Computed values

With r²SCAN, we obtain for V_Ga near the interface of SiO2 on polar GaN surfaces (depth 1.2 Å in GaN, interface 2 = N-polar (000-1) GaN meeting SiO2, 4 N nearest neighbours) (remark: one site in one model; includes a wider rearrangement of the stack; not converged with the cell's size; the same calculation in HSE06 missed its lab check) a (+3/+2) charge transition level above the VBM of GaN of 0.44 eV, a (+2/+1) charge transition level above the VBM of GaN of 0.85 eV and a (+1/0) charge transition level above the VBM of GaN of 1.02 eV. With TASK, we obtain for an N dangling bond (backed by two Si) with S in place of the N near the interface of Si3N4 on the polar faces of GaN (2.7 Å deep in a-Si3N4 on Ga-face GaN (0001), interface 1) (remark: one site in one model; a metastable level in HSE06; the glass itself may hold the carrier; the same calculation in HSE06 missed its lab check) a (+2/+1) charge transition level above the VBM of GaN of 0.87 eV.